DFT results

HSE06 on r2SCAN geometries gives an O atom (bonded to 2 In, 1 Ga and 1 Zn at 1.91 to 2.60 Å) in low-density amorphous InGaZnO4 (4.75 g/cm³) (no defects, quench #7) (remark: such values missed their lab check; a learned potential made the glass) a ¹⁷O C_Q of 5.20 MHz.